First-principles data

rhombohedral Zn₂BiSbO₆ [R-3] by r²SCAN → median optical transition energy E_med 7.263 eV
LaHfSbO6 [P312], +0.5% biaxial strain in the (11-20) plane by MS1 → median optical transition energy E_med 9.095 eV, strain energy Es 0.325 meV per atom, average of the two in-plane principal stresses (tension taken as positive) 0.958 GPa
cubic MgZnC [P-43m] by HSE06+BSE → median optical transition energy E_med 4.669 eV
SnGeO2 [Pc], +1% biaxial strain in the (010) plane, other dimensions held by rev-vdW-DF2 → median optical transition energy E_med 4.681 eV, strain energy Es 0.270 meV per atom, average of the two in-plane principal stresses (tension taken as positive) 0.508 GPa
orthorhombic Ba₂ScBiZr₂O₉ [Cmmm] by GGA-PBEsol → median optical transition energy E_med 6.056 eV
tetragonal La₂ScAlO₆ [I4/m], constrained to the La₂LuAlO₆ lattice by GGA-PBEsol → median optical transition energy E_med 7.819 eV
monoclinic InBiSi₂O₇ [C2] by GGA-PBEsol → median optical transition energy E_med 8.289 eV
alpha-AgAlO₂, +1.5% axial strain in the [11-20] direction by GGA-PBEsol → median optical transition energy E_med 4.844 eV, strain energy Es 1.890 meV per atom, applied uniaxial stress (σ > 0 for tension) 3.878 GPa